Computed values

r²SCAN run on chalcopyrite BeGeP2, (001) surface, outermost layer a half layer of P, subsurface BeGe finished: out-of-plane displacement of outer phosphorus atoms (positive away from the slab centre) = 0.00 Å
r²SCAN run on trigonal AlBaSiH (space group P3m1, No. 156), (11-20) surface, outermost layer AlBaSiH, subsurface AlBaSiH finished: out-of-plane displacement of outer barium atoms (positive away from the slab centre) = 0.25 Å, out-of-plane displacement of outer silicon atoms (positive away from the slab centre) = 0.07 Å, out-of-plane displacement of outer aluminum atoms (positive away from the slab centre) = -0.12 Å, out-of-plane displacement of outer hydrogen atoms (positive away from the slab centre) = 1.16 Å
r²SCAN run on tetragonal Pd2SrP2 (space group I4/mmm, No. 139), (101) surface, outermost layer a half layer of Sr, subsurface Pd finished: out-of-plane displacement of outer strontium atoms (positive away from the slab centre) = -0.11 Å
r²SCAN run on tetragonal In2Rh (space group P4/mmm, No. 123), (100) surface, outermost layer a half layer of In, subsurface RhIn finished: out-of-plane displacement of outer indium atoms (positive away from the slab centre) = -0.09 Å
r²SCAN run on hexagonal gadolinium indate, (10-10) surface, outermost layer O, subsurface GdInO, O and GdInO3 finished: out-of-plane displacement of outer oxygen atoms (positive away from the slab centre) = -0.07 Å
r²SCAN run on orthorhombic Zn2Ir2RuMgY3 (space group Amm2, No. 38), (010) surface, outermost layer Y, subsurface Ir finished: out-of-plane displacement of outer yttrium atoms (positive away from the slab centre) = -0.17 Å
r²SCAN run on TaPd (space group P4/nmm), (101) surface, ending in Ta over Pd finished: out-of-plane displacement of outer tantalum atoms (positive away from the slab centre) = -0.36 Å
r²SCAN run on cubic AgCu4Sm (space group F-43m, No. 216), (100) surface, outermost layer a half layer of Ag, subsurface 2 Cu finished: out-of-plane displacement of outer silver atoms (positive away from the slab centre) = -0.26 Å
r²SCAN run on orthorhombic Ga2Sr2S5 (space group Pbca, No. 61), (001) surface, outermost layer S, subsurface Sr finished: out-of-plane displacement of outer sulfur atoms (positive away from the slab centre) = -0.08 Å
r2SCAN+rVV10 run on rhombohedral SnSb2Te4 (space group R-3m, No. 166), (10-110) surface, outermost layer Te, subsurface Sb finished: out-of-plane displacement of outer tellurium atoms (positive away from the slab centre) = -0.11 Å
r²SCAN run on monoclinic Au2PtRhBa8 (space group P2/m, No. 10), (010) surface, outermost layer a half layer of Ba2Rh, subsurface Ba2Au finished: out-of-plane displacement of outer barium atoms (positive away from the slab centre) = -0.10 Å, out-of-plane displacement of outer rhodium atoms (positive away from the slab centre) = -0.83 Å
r²SCAN run on monazite-type lanthanum arsenate, (011) surface, outermost layer O, subsurface O and LaAs finished: out-of-plane displacement of outer oxygen atoms (positive away from the slab centre) = -0.02 Å
r²SCAN run on orthorhombic CoHfGe (space group Pnma, No. 62), (001) surface, outermost layer Co, subsurface Ge finished: out-of-plane displacement of outer cobalt atoms (positive away from the slab centre) = -0.08 Å
r²SCAN run on Ta3W (space group Cmcm), (010) surface, ending in Ta3W over Ta3W finished: out-of-plane displacement of outer tantalum atoms (positive away from the slab centre) = -0.06 Å, out-of-plane displacement of outer tungsten atoms (positive away from the slab centre) = -0.15 Å
r²SCAN run on orthorhombic In4PtPdBa2 (space group Amm2, No. 38), (010) surface, outermost layer In4PtPdBa2, subsurface In4PtPdBa2 finished: out-of-plane displacement of outer barium atoms (positive away from the slab centre) = -0.08 Å, out-of-plane displacement of outer palladium atoms (positive away from the slab centre) = -0.21 Å, out-of-plane displacement of outer indium atoms (positive away from the slab centre) = 0.05 Å, out-of-plane displacement of outer platinum atoms (positive away from the slab centre) = -0.25 Å
r²SCAN run on β-zirconium molybdate, (001) surface, outermost layer O, subsurface O and O finished: out-of-plane displacement of outer oxygen atoms (positive away from the slab centre) = 0.06 Å